First-principles data

[scalar-relativistic Hartree-Fock] Rb–Cd pair (neutral atoms, isolated), lowest-energy electronic solution found, classical scattering integral over the repulsive part of the pair potential, energy as E_CM (remark: not checked against measurements): diffusion cross section at 100 eV = 5.09 Å², diffusion cross section at 300 eV = 3.15 Å², diffusion cross section at 1000 eV = 1.78 Å², diffusion cross section at 3000 eV = 0.926 Å²
[scalar-relativistic ωB97M-V] He–Se pair (neutral atoms, isolated), lowest-energy electronic solution found, classical scattering integral over the repulsive part of the pair potential, energy as E_CM (remark: not checked against measurements): diffusion cross section at 100 eV = 1.37 Å², diffusion cross section at 300 eV = 0.678 Å², diffusion cross section at 1000 eV = 0.253 Å², diffusion cross section at 3000 eV = 0.0912 Å²
[scalar-relativistic PBE0] Al–Xe pair (neutral atoms, isolated), lowest-energy electronic solution found, classical scattering integral over the repulsive part of the pair potential, energy as E_CM (remark: not checked against measurements): diffusion cross section at 100 eV = 4.48 Å², diffusion cross section at 300 eV = 2.49 Å², diffusion cross section at 1000 eV = 1.24 Å², diffusion cross section at 3000 eV = 0.581 Å²
[scalar-relativistic Hartree-Fock] Sr–In pair (neutral atoms, isolated), lowest-energy electronic solution found, classical scattering integral over the repulsive part of the pair potential, energy as E_CM (remark: not checked against measurements): diffusion cross section at 100 eV = 5.37 Å², diffusion cross section at 300 eV = 3.26 Å², diffusion cross section at 1000 eV = 1.82 Å², diffusion cross section at 3000 eV = 0.956 Å²
[scalar-relativistic Hartree-Fock] Ne–La pair (neutral atoms, isolated), lowest-energy electronic solution found, classical scattering integral over the repulsive part of the pair potential, energy as E_CM (remark: not checked against measurements): diffusion cross section at 100 eV = 3.57 Å², diffusion cross section at 300 eV = 2.12 Å², diffusion cross section at 1000 eV = 1.07 Å², diffusion cross section at 3000 eV = 0.500 Å²
[scalar-relativistic LDA] Ru–La pair (neutral atoms, isolated), lowest-energy electronic solution found, classical scattering integral over the repulsive part of the pair potential, energy as E_CM (remark: not checked against measurements): diffusion cross section at 100 eV = 4.85 Å², diffusion cross section at 300 eV = 3.36 Å², diffusion cross section at 1000 eV = 1.96 Å², diffusion cross section at 3000 eV = 1.07 Å²
[scalar-relativistic CCSD(T)] Zr–Xe pair (neutral atoms, isolated), lowest-energy electronic solution found, classical scattering integral over the repulsive part of the pair potential, energy as E_CM (remark: not checked against measurements): diffusion cross section at 100 eV = 6.01 Å², diffusion cross section at 300 eV = 3.65 Å², diffusion cross section at 1000 eV = 1.93 Å², diffusion cross section at 3000 eV = 1.03 Å²
[scalar-relativistic LDA] Sb–Lu pair (neutral atoms, isolated), lowest-energy electronic solution found, classical scattering integral over the repulsive part of the pair potential, energy as E_CM (remark: not checked against measurements): diffusion cross section at 100 eV = 5.51 Å², diffusion cross section at 300 eV = 3.54 Å², diffusion cross section at 1000 eV = 2.02 Å², diffusion cross section at 3000 eV = 1.14 Å²
[scalar-relativistic CCSD(T)] Ir–Tl pair (neutral atoms, isolated), lowest-energy electronic solution found, classical scattering integral over the repulsive part of the pair potential, energy as E_CM (remark: not checked against measurements; less sure, as one determinant describes the pair poorly): diffusion cross section at 100 eV = 5.97 Å², diffusion cross section at 300 eV = 3.98 Å²
[scalar-relativistic CCSD(T)] Se–Br pair (neutral atoms, isolated), lowest-energy electronic solution found, classical scattering integral over the repulsive part of the pair potential, energy as E_CM (remark: not checked against measurements): diffusion cross section at 100 eV = 4.36 Å², diffusion cross section at 300 eV = 2.65 Å², diffusion cross section at 1000 eV = 1.43 Å²
[scalar-relativistic ωB97M-V] Cr–Cs pair (neutral atoms, isolated), lowest-energy electronic solution found, classical scattering integral over the repulsive part of the pair potential, energy as E_CM (remark: not checked against measurements): diffusion cross section at 100 eV = 4.68 Å², diffusion cross section at 300 eV = 2.87 Å², diffusion cross section at 1000 eV = 1.50 Å², diffusion cross section at 3000 eV = 0.784 Å²
[scalar-relativistic ωB97M-V] P–Sc pair (neutral atoms, isolated), lowest-energy electronic solution found, classical scattering integral over the repulsive part of the pair potential, energy as E_CM (remark: not checked against measurements): diffusion cross section at 100 eV = 3.26 Å², diffusion cross section at 300 eV = 1.91 Å², diffusion cross section at 1000 eV = 0.840 Å², diffusion cross section at 3000 eV = 0.369 Å²
[scalar-relativistic PBE0] system of two uncharged Os atoms in free space, lowest-energy electronic solution found, classical scattering integral over the repulsive part of the pair potential, energy as E_CM (remark: not checked against measurements): diffusion cross section at 100 eV = 5.12 Å², diffusion cross section at 300 eV = 3.56 Å², diffusion cross section at 1000 eV = 2.19 Å², diffusion cross section at 3000 eV = 1.30 Å²
[scalar-relativistic Hartree-Fock] Zr–Cd pair (neutral atoms, isolated), lowest-energy electronic solution found, classical scattering integral over the repulsive part of the pair potential, energy as E_CM (remark: not checked against measurements): diffusion cross section at 100 eV = 5.13 Å², diffusion cross section at 300 eV = 3.19 Å², diffusion cross section at 1000 eV = 1.82 Å², diffusion cross section at 3000 eV = 0.971 Å²
[scalar-relativistic PBE0] an isolated pair of neutral I and Cs atoms, lowest electronic state found, classical scattering by the repulsive part of the potential, by centre-of-mass energy (remark: not checked against measurements): diffusion cross section at 100 eV = 6.78 Å², diffusion cross section at 300 eV = 4.08 Å², diffusion cross section at 1000 eV = 2.20 Å², diffusion cross section at 3000 eV = 1.15 Å²
[scalar-relativistic ωB97M-V] Mg–Rh pair (neutral atoms, isolated), lowest-energy electronic solution found, classical scattering integral over the repulsive part of the pair potential, energy as E_CM (remark: not checked against measurements): diffusion cross section at 100 eV = 3.51 Å², diffusion cross section at 300 eV = 2.10 Å², diffusion cross section at 1000 eV = 1.04 Å², diffusion cross section at 3000 eV = 0.495 Å²
[scalar-relativistic r2SCAN] Pd–Pb pair (neutral atoms, isolated), lowest-energy electronic solution found, classical scattering integral over the repulsive part of the pair potential, energy as E_CM (remark: not checked against measurements): diffusion cross section at 100 eV = 5.74 Å², diffusion cross section at 300 eV = 3.79 Å², diffusion cross section at 1000 eV = 2.18 Å², diffusion cross section at 3000 eV = 1.22 Å²
[scalar-relativistic ωB97M-V] Sr–W pair (neutral atoms, isolated), lowest-energy electronic solution found, classical scattering integral over the repulsive part of the pair potential, energy as E_CM (remark: not checked against measurements): diffusion cross section at 100 eV = 5.05 Å², diffusion cross section at 300 eV = 3.26 Å², diffusion cross section at 1000 eV = 1.85 Å², diffusion cross section at 3000 eV = 1.02 Å²
[scalar-relativistic r2SCAN] Sc–Se pair (neutral atoms, isolated), lowest-energy electronic solution found, classical scattering integral over the repulsive part of the pair potential, energy as E_CM (remark: not checked against measurements): diffusion cross section at 100 eV = 3.96 Å², diffusion cross section at 300 eV = 2.37 Å², diffusion cross section at 1000 eV = 1.17 Å², diffusion cross section at 3000 eV = 0.578 Å²
[scalar-relativistic ωB97M-V] Fe–Hg pair (neutral atoms, isolated), lowest-energy electronic solution found, classical scattering integral over the repulsive part of the pair potential, energy as E_CM (remark: not checked against measurements): diffusion cross section at 100 eV = 4.65 Å², diffusion cross section at 300 eV = 2.88 Å², diffusion cross section at 1000 eV = 1.62 Å², diffusion cross section at 3000 eV = 0.901 Å²
[scalar-relativistic r2SCAN] Ga–Pb pair (neutral atoms, isolated), lowest-energy electronic solution found, classical scattering integral over the repulsive part of the pair potential, energy as E_CM (remark: not checked against measurements): diffusion cross section at 100 eV = 4.84 Å², diffusion cross section at 300 eV = 3.17 Å², diffusion cross section at 1000 eV = 1.80 Å², diffusion cross section at 3000 eV = 0.991 Å²
[scalar-relativistic ωB97M-V] Al–V pair (neutral atoms, isolated), lowest-energy electronic solution found, classical scattering integral over the repulsive part of the pair potential, energy as E_CM (remark: not checked against measurements): diffusion cross section at 100 eV = 3.09 Å², diffusion cross section at 300 eV = 1.75 Å², diffusion cross section at 1000 eV = 0.772 Å², diffusion cross section at 3000 eV = 0.347 Å²
[scalar-relativistic r2SCAN] Y–Pd pair (neutral atoms, isolated), lowest-energy electronic solution found, classical scattering integral over the repulsive part of the pair potential, energy as E_CM (remark: not checked against measurements): diffusion cross section at 100 eV = 4.58 Å², diffusion cross section at 300 eV = 3.03 Å², diffusion cross section at 1000 eV = 1.76 Å², diffusion cross section at 3000 eV = 0.928 Å²
[scalar-relativistic LDA] an isolated pair of neutral As and Sr atoms, lowest electronic state found, classical scattering by the repulsive part of the potential, by centre-of-mass energy (remark: not checked against measurements): diffusion cross section at 100 eV = 4.52 Å², diffusion cross section at 300 eV = 2.74 Å², diffusion cross section at 1000 eV = 1.45 Å², diffusion cross section at 3000 eV = 0.768 Å²